Formula  Functional  Remark  Log10 of the forward rate constant in s⁻¹ (200 °C)  Log10 of the forward rate constant in s⁻¹ (300 °C)  Log10 of the forward rate constant in s⁻¹ (400 °C)  Log10 of the backward rate constant in s⁻¹ (300 °C, per site at unit coverages)
reaction MoH(EtCp)2* → MoH(EtCp)* + (EtCp)* on Mo(110)  harmonic transition-state theory on r2SCAN+rVV10//rev-vdW-DF2  the same calculation in rev-vdW-DF2 missed its lab check on barriers  9.3  10.0  10.4  6.8
NH* + * → H* + N* on Ru(10-11), with * a surface site  harmonic transition-state theory on rev-vdW-DF2  this method missed its lab check on barriers  1.7  3.8  5.2  2.1